- reaction Ni(Me-amd)2(g) + H2(g) → Ni(s) + 2 HMe-amd(g), HMe-amd: N,N'-dimethylacetamidine, Me-amd: N,N'-dimethylacetamidinate: ωB97M(2) with measured sublimation enthalpies (remark: the same calculation in ωB97M-V missed its lab check) ΔHr at 298 K -0.57 eV
- α-cristobalite SiO2 (101) with silanol number αOH = 4.9 nm⁻² (single silanols), Cl atom (in Cl4H2NSi2; bonded to Si; Cl-Si 2.05 Å) of the adsorbed product of the step O-Si(SiCl3)Cl2* + NH3 → O-Si(SiCl3)Cl(NH2)* + HCl (earlier: Si2Cl6 binds at O-H and loses Cl as HCl; SiCl3 = trichlorosilyl), coverage 0.61 per nm²: r²SCAN ΔSCF on r²SCAN+rVV10 geometries (remark: its lab check passed, but had no case like this; the product may have lower forms) Cl 2p3/2 XPS peak position on a binding-energy scale zeroed at the adsorbate-free surface's vacuum level and calibrated with one measured line 205.72 eV
- the reaction CO2* → CO* + O* on Si-terminated TaSi2(10-12): harmonic transition-state theory on optB88-vdW//rev-vdW-DF2 (remark: the same calculation in rev-vdW-DF2 missed its lab check on barriers; the surface itself rearranges) log10(kf/s⁻¹) at 200 °C 9.9, log10(kf/s⁻¹) at 300 °C 10.7, log10(kf/s⁻¹) at 400 °C 11.3, log10 of the reverse rate constant in s⁻¹ at 300 °C, per site at unit coverages -4.5
- IrI(CO)2⁻ formation from gaseous IrI(CO)3 by electron-induced dipolar dissociation with loss of CO⁺: B2GP-PLYP-D3(BJ)//ωB97X-D3(BJ) (remark: not checked against measurements) 0 K thermochemical limit for the reaction 13.37 eV